## Mo2V2O11 in R-3m
r2SCAN+rVV10 results
bulk elastic modulus: 67 GPa

## YZn11Al in C2/m
r²SCAN results
bulk elastic modulus: 94 GPa

## double perovskite HoBa2SbO6
r²SCAN results
bulk elastic modulus: 148 GPa

## InZr2Sc3 in Pmc2_1
r²SCAN results
bulk elastic modulus: 74 GPa

## EuRh2 in Fd-3m
r²SCAN results
bulk elastic modulus: 137 GPa

## FeY3Si3 in C2/m
r²SCAN results
bulk elastic modulus: 92 GPa

## Sn2La4O in I4/mmm
r²SCAN results
bulk elastic modulus: 62 GPa

## Sn2Sr2As2P in C2/m
r2SCAN+rVV10 results
bulk elastic modulus: 46 GPa